{"formula": "Hf₅S₅Se₃Te₂", "sg": "Cm", "case": "neutral Se(Te) (site 1 of 2), relative to the pure elements, supercell of 30 atoms", "xc": "mBEEF", "remark": "doubtful: it includes the strain energy of another functional's geometry", "formation energy [eV]": -0.9}
{"formula": "MnFe₆Ga", "sg": "P6̄m2", "case": "neutral V(Fe) (site 2 of 2), relative to the pure elements, supercell of 24 atoms", "xc": "PBEsol", "remark": "doubtful", "formation energy [eV]": 2.0}
{"formula": "Sc₆In₂N", "sg": "Fm3̄m", "case": "neutral V(In), relative to the pure elements, supercell of 36 atoms", "xc": "PBEsol", "formation energy [eV]": 3.8}
{"formula": "Na2CdGeO4", "sg": "I-4", "case": "neutral Ge vacancy, 40-atom cell, from the pure elements", "xc": "r2SCAN+D3(BJ)", "formation energy [eV]": 11.3}
{"formula": "NbMoN", "sg": "P3m1", "case": "neutral Nb interstitial, 27-atom cell, from the pure elements", "xc": "PET-OMAD-S (machine-learned potential)", "formation energy [eV]": 6.2}
{"formula": "HfTa₇C₈", "sg": "P2/m", "case": "neutral Hf(Ta) (site 1 of 5), relative to the pure elements, supercell of 32 atoms", "xc": "PBEsol", "formation energy [eV]": -0.8}
{"formula": "Ru5CuAl6", "sg": "Immm", "case": "neutral N interstitial, 24-atom cell, from the pure elements", "xc": "r2SCAN", "formation energy [eV]": 1.1}
{"formula": "MgPd₂Ga", "sg": "Fm3̄m", "case": "neutral Pd(Mg), relative to the pure elements, supercell of 32 atoms", "xc": "r2SCAN", "formation energy [eV]": 0.8}
{"formula": "Zr3PtNiAuZn3", "sg": "P3", "case": "neutral Au-on-Zn antisite, 27-atom cell, from the pure elements", "xc": "HSE06", "remark": "doubtful: it includes the strain energy of another functional's geometry", "formation energy [eV]": 0.0}
{"formula": "La12AlSn3", "sg": "P4/mmm", "case": "neutral Sn interstitial, 32-atom cell, from the pure elements", "xc": "LDA", "remark": "doubtful: it includes the strain energy of another functional's geometry", "formation energy [eV]": 0.8}
{"formula": "V₃Mo₅N₈", "sg": "P3̄m1", "case": "neutral v(Mo) (site 3 of 3), relative to the pure elements, supercell of 32 atoms", "xc": "PET-OMat-S (machine-learned potential)", "formation energy [eV]": 1.8}
{"formula": "FrRb₃Se₂", "sg": "P4̄m2", "case": "neutral V(Rb) (site 3 of 3), relative to the pure elements, supercell of 24 atoms", "xc": "PBEsol", "formation energy [eV]": 2.6}